DFT results

| Compound | Case | Method | Remark | Result |
|---|---|---|---|---|
| (101) surface of α-cristobalite SiO2 with 4.9 Q³ silanols per nm² | reaction O-H* + SiH2(NHtBu)2 → O-SiH(NHtBu)2* + H2 (first ligand exchange), 1.63 nm² supercell | r2SCAN+rVV10 | not checked against measurements | energy of adsorption of the unreacted species (exothermic taken as negative) -1.23 eV; energy of reaction ΔEr (reactants and products both separated) -2.10 eV; relative energy of the adsorbed product state before desorption (separated reactants = 0) -2.14 eV; energy of desorption of the volatile reaction product 0.05 eV |
| Si(110) with a single hydrogen atom chemisorbed on each first-layer silicon atom | etch step (*Si)(*SiH)2SiCl + HCl(g) → (*Si)(*SiH)SiCl2 + *SiH2 (HCl breaking the Si-Si chain bond), 1.25 nm² surface cell | HSE06-D3(BJ)//r2SCAN+rVV10 with a CCSD(T) cluster correction | not checked against measurements | adsorption energy of the pre-reaction complex (negative if exothermic) -0.18 eV; product energy minus the sum of the isolated reactant energies 0.89 eV |
| H-terminated Si(001)-(2×1) | reaction SnCl2(g) + H* → SnHCl2* (insertion in a surface bond) at a surface Ge atom next to Si, 2.36 nm² supercell | RPBE//r2SCAN+rVV10 | not checked against measurements | energy of adsorption of the unreacted species (exothermic taken as negative) 0.27 eV; E_rxn of the product vs. separated reactants 0.15 eV |
| hydroxylated (0001) surface of α-Al2O3 with a bridging OH density of 15.3 nm⁻² | reaction O-H* + AlBr3 → O-AlBr2* + HBr (first ligand exchange), 1.37 nm² surface cell | RPBE//r2SCAN+rVV10 | not checked against measurements | precursor-state adsorption energy before reaction (negative = bound) -1.25 eV; E_rxn (separated products vs. separated reactants) -0.59 eV; reaction energy for the lowest-energy site found, between separated reactants and separated products -0.68 eV; energy change from separated reactants to products still adsorbed on the surface -0.79 eV; desorption energy of the volatile product 0.20 eV |
| hydroxylated HfO2 (monoclinic) (-111), 2.3 terminal + 2.3 bridging OH/nm^2 | reaction O-H* + Mo(NtBu)2(NMe2)2 → O-Mo(NtBu)2(NMe2)* + HNMe2 (first ligand exchange), 1.31 nm² surface cell | rev-vdW-DF2//r2SCAN+rVV10 | not checked against measurements | precursor-state adsorption energy before reaction (negative = bound) -1.50 eV; E_rxn (separated products vs. separated reactants) -0.96 eV; reaction energy for the lowest-energy site found, between separated reactants and separated products -2.20 eV; energy change from separated reactants to products still adsorbed on the surface -1.73 eV; desorption energy of the volatile product 0.77 eV |
| monolayer MoS2 | etch step Cl2(g) → Cl (held as an anion, near the surface but with no covalent bond to it) + Cl (on 1 S) (Cl2 breaking its Cl-Cl bond), 1.40 nm² surface cell | RPBE//r2SCAN+rVV10 | not checked against measurements | adsorption energy of the unreacted molecule (negative = exothermic) 0.03 eV; reaction energy with the separated reactants as the zero of energy 1.47 eV |
| clean Ge(001)-2×1 | reaction AsH2C(CH3)3(g) → AsHC(CH3)3* + H* (dissociative adsorption) at the two atoms of one dimer (bare Ge and bare Ge), 2.56 nm² cell | HSE06-D3(BJ)//r2SCAN+rVV10 | not checked against measurements | precursor-state adsorption energy before reaction (negative = bound) -1.50 eV; reaction energy with the separated reactants as the zero of energy, to the product -2.05 eV |
| YF3 (010) | ligand transfer F* + SiHCl(CH3)2 → Cl* + SiHF(CH3)2, which hands Cl to a top Y atom (originally bonded to 8 F), 1.66 nm² surface cell | ωB97M-V//r2SCAN+rVV10 | not checked against measurements | adsorption energy of the unreacted molecule (negative = exothermic) -0.63 eV; reaction energy at infinite separation of both reactants and products -0.30 eV; reaction energy with products still adsorbed, relative to the separated reactants -1.09 eV; energy to desorb the gaseous product 0.80 eV |
| amorphous Si3N4 with 4.3 × 10¹⁴ F/cm² and 4.3 × 10¹⁴ NH/cm² | etch step (*N)3SiF + CHF3(g) → (*N)2SiF2 + *N(CHF2) (CHF3 breaking the Si-N back bond), fourfold-coordinated Si, initially 1.58 Å from F and 1.73/1.77/1.80 Å from its N neighbors, 1.73 Å bond dissociates, 1.16 nm² simulation cell | r2SCAN+rVV10 | not checked against measurements; one patch of a glass that a learned potential made; one site of one small amorphous model; the surface is metastable, as it has a lower form | adsorption energy of the pre-reaction complex (negative if exothermic) -0.34 eV; reaction energy ΔE at the best site identified (product minus isolated reactants) -1.04 eV |
| GaAs(110) fully covered by OH on the top Ga sites and H on the top As sites, one per site | reaction O-H* + HfCl4 → O-HfCl3* + HCl (first ligand exchange), 1.35 nm² surface cell | HSE06-D3(BJ)//r2SCAN+rVV10 | not checked against measurements | precursor-state adsorption energy before reaction (negative = bound) -1.86 eV; E_rxn (separated products vs. separated reactants) -1.09 eV; energy change from separated reactants to products still adsorbed on the surface -1.29 eV; desorption energy of the volatile product 0.20 eV |
| GaN(10-10), with one NH2 on each top Ga and one H on each top N | reaction N-GaMe2* + H → N-GaMe(CH2)* + H2 (hydrogen abstraction by a radical; following N-H* + GaMe3 → N-GaMe2* + CH4; the grafted Ga is bonded to one N and one NH2 of the surface), 0.99 nm² cell | HSE06-D3(BJ)//r2SCAN+rVV10 | not checked against measurements | precursor-state adsorption energy before reaction (negative = bound) -0.04 eV; E_rxn (separated products vs. separated reactants) -0.06 eV; reaction energy for the lowest-energy site found, between separated reactants and separated products -0.13 eV; energy change from separated reactants to products still adsorbed on the surface -0.13 eV; desorption energy of the volatile product 0.07 eV |
| TiN(111), with a full layer of O in the places of the next N, and H on one O in three | reaction O-H* + HfCl4 → O-HfCl3* + HCl (first ligand exchange), 0.93 nm² cell | RPBE//r2SCAN+rVV10 | not checked against measurements | precursor-state adsorption energy before reaction (negative = bound) 0.20 eV; E_rxn (separated products vs. separated reactants) 0.01 eV; energy change from separated reactants to products still adsorbed on the surface -0.02 eV; desorption energy of the volatile product 0.03 eV |
| stepped 4H-SiC(000-1) surface with bilayer steps, H-terminated except at the reaction site | reaction B(CH3)3(g) → B(CH3)2* + CH3* (dissociative adsorption) at two neighbouring atoms of a step's edge (bare Si and bare Si), 2.62 nm² surface cell | ωB97M-V//r2SCAN+rVV10 | not checked against measurements; a structure isn't fully relaxed; its electronic state is in doubt | precursor-state adsorption energy before reaction (negative = bound) -1.46 eV; reaction energy with the separated reactants as the zero of energy, to the product -2.97 eV |
| bare wurtzite ZnO(10-10) | reaction HfCl4 → HfCl3* + Cl* (dissociative adsorption), 1.34 nm² cell | rev-vdW-DF2//r2SCAN+rVV10 | not checked against measurements | precursor-state adsorption energy before reaction (negative = bound) -3.45 eV; reaction energy with the separated reactants as the zero of energy, to the product -3.27 eV |
| alpha-AlF3(11-20) | ligand transfer F* + Si(CH3)4 → CH3* + SiF(CH3)3, which hands CH3 to a top Al atom (originally bonded to 5 F), 1.39 nm² surface cell | HSE06-D3(BJ)//r2SCAN+rVV10 | not checked against measurements | adsorption energy of the unreacted molecule (negative = exothermic) -0.66 eV; reaction energy at infinite separation of both reactants and products 0.16 eV; reaction energy with products still adsorbed, relative to the separated reactants -0.62 eV; energy to desorb the gaseous product 0.78 eV |